DFT results

the aqueous cleavage of the In-As bond of In(OH)2(H2O)-AsH2 (a cluster model of InAs) by water (helped by NH3), 3 further explicit waters, etchant at 1 mol/L, a path on which the metal first binds the new group; ωB97M-V/SMD//B3LYP-D4 (remark: this method missed its lab check; includes the metal's uptake of water; the metal may hold too few waters); E_elec(RC) rel. to isolated reactants: -83.7 kJ mol⁻¹; electronic energy of the first transition state (In-N bond formation) relative to the separated reactants: -58.6 kJ mol⁻¹; ΔEel(INT1, bond intact, new non-aqua ligand on the metal) vs. separated reactants: -99.2 kJ mol⁻¹; electronic energy of the second saddle point (3 H transferred) relative to the separated-reactant asymptote: 33.2 kJ mol⁻¹; relative electronic energy of intermediate 2 with the bond uncleaved and a new ligand other than water at the metal center (separated reactants = 0): -40.1 kJ mol⁻¹; electronic energy of the indium–nitrogen bond cleavage transition state (TS3) referenced to the infinitely separated reactants: 2.4 kJ mol⁻¹
Si-H cleavage reaction between the OH⁻ anion and SiGe in aqueous media (cluster model: Si(GeH₃)(SiH₃)₂-H), 3 further explicit waters, etchant at 1 mol/L, associative path; ωB97M-V/SMD//B3LYP-D4 (remark: this method missed its lab check); E_elec(RC) rel. to isolated reactants: -21.7 kJ mol⁻¹; electronic energy of the first transition state (Si-O bond formation) relative to the separated reactants: -14.3 kJ mol⁻¹; ΔEel(separated reactants → intermediate adduct): -40.9 kJ mol⁻¹; electronic energy of transition state 2, where the silicon–hydrogen bond breaks and hydrogen is transferred, relative to infinitely separated reactants: 17.1 kJ mol⁻¹; E_elec(PC) rel. to isolated reactants: -84.8 kJ mol⁻¹
the aqueous cleavage of the Si-O bond of Si(OSiH3)2(OH)-OSiH3 (a cluster model of SiO2) by water (helped by H2SO4), 3 further explicit waters, etchant at 1 mol/L, its parts already together, associative path; ωB97M-V/SMD//B3LYP-D4 (remark: this method missed its lab check); E_elec(RC) rel. to isolated reactants: -38.4 kJ mol⁻¹; electronic energy of the first transition state (Si-O bond formation) relative to the separated reactants: -4.8 kJ mol⁻¹; first-intermediate (adduct) electronic energy relative to the free reactants: -8.7 kJ mol⁻¹; TS2 electronic energy (H transfer, vs. free reactants): 4.0 kJ mol⁻¹; INT2 (adduct) electronic energy relative to infinitely separated reactants: 0.1 kJ mol⁻¹; electronic energy of TS3 (Si–O bond cleavage and H transfer) relative to separated reactants: 9.5 kJ mol⁻¹
the aqueous cleavage of the Ge-H bond of Ge(GeH3)3-H (a cluster model of germanium) by water, 3 further explicit waters, in pure water, direct path with no adduct; ωB97M-V/SMD//B3LYP-D4 (remark: this method missed its lab check); E_elec(RC) rel. to isolated reactants: -25.6 kJ mol⁻¹; electronic energy of the transition state relative to the separated reactants (Ge-O forms, Ge-H breaks and 4 H transfers): 157.0 kJ/mol; E_elec(PC) rel. to isolated reactants: 1.6 kJ mol⁻¹
water attack on the SiN_x model cluster Si(NH₂)(OH)₂-NHSiH₃ in the aqueous phase with rupture of the Si–N bond, 3 further explicit waters, in pure water, associative path; ωB97M-V/SMD//B3LYP-D4 (remark: this method missed its lab check); E_elec(RC) rel. to isolated reactants: -34.8 kJ mol⁻¹; electronic energy of TS1 (Si–O bond formation and 2 H transfers) relative to the separated reactants: 13.3 kJ mol⁻¹; first-intermediate (adduct) electronic energy relative to the free reactants: -71.0 kJ mol⁻¹; TS2 electronic energy (H transfer, vs. free reactants): -27.2 kJ mol⁻¹; INT2 (adduct) electronic energy relative to infinitely separated reactants: -34.2 kJ mol⁻¹; electronic energy of the third transition state (hydrogen transfer) with respect to the separated reactants: -28.0 kJ mol⁻¹
aqueous cleavage of the Si-B bond of SiH2(OH)-BH3⁻ (a cluster model of boron-doped silicon) by OH⁻, 3 further explicit waters, etchant at 1 mol/L, direct path with no adduct; ωB97M-V/SMD//B3LYP-D4 (remark: this method missed its lab check; continuum solvation is poor at so high a charge); E_elec(RC) rel. to isolated reactants: -40.7 kJ mol⁻¹; electronic energy of the first transition state relative to the separated reactants (H transfer): 95.3 kJ/mol; electronic energy of the intermediate relative to the separated reactants (with the bond whole): 7.3 kJ/mol; electronic energy of the second transition state relative to the separated reactants (Si-O forms, Si-B breaks and H transfer): 21.3 kJ/mol; E_elec(PC) rel. to isolated reactants: -161.8 kJ mol⁻¹
aqueous oxidation of the Si-Si bond of Si(GeH3)(SiH3)(OH)-SiH3 (a cluster model of SiGe) by HO2⁻, 3 further explicit waters, etchant at 1 mol/L, multistep oxidation; ωB97M-V/SMD//B3LYP-D4 (remark: this method missed its lab check); E_elec(RC) rel. to isolated reactants: -73.8 kJ mol⁻¹; electronic energy of the first transition state (Si-O bond formation) relative to the separated reactants: -46.6 kJ mol⁻¹; ΔEel(separated reactants → intermediate adduct): -69.7 kJ mol⁻¹; electronic energy of the second transition state relative to the separated reactants (Si-O forms, Si-Si breaks, O-O breaks and H transfer): -47.8 kJ/mol; E_elec(PC) rel. to isolated reactants: -592.3 kJ mol⁻¹
aqueous Ga-P scission with OH⁻ as the etching species (Ga(OH)₂(H₂O)-PH₂ cluster for GaP), 2 further explicit waters, etchant at 1 mol/L, hydrolysis; ωB97M-V/SMD//B3LYP-D4 (remark: this method missed its lab check; includes the metal's uptake of water; the metal may hold too few waters); E_elec(RC) rel. to isolated reactants: -129.2 kJ mol⁻¹; electronic energy of the first transition state relative to the separated reactants (Ga-O forms and Ga-P breaks): -32.9 kJ/mol; electronic energy of the intermediate relative to the separated reactants (with the bond broken and no new group other than water on the metal): -43.6 kJ/mol; TS2 electronic energy (H transfer, vs. free reactants): -38.4 kJ mol⁻¹; E_elec(PC) rel. to isolated reactants: -120.2 kJ mol⁻¹